Computed values

KLi₂SbS₄ (I4̄2m) by r²SCAN => band gap temperature coefficient near 300 K at fixed lattice (r2SCAN phonons) -0.902 meV/K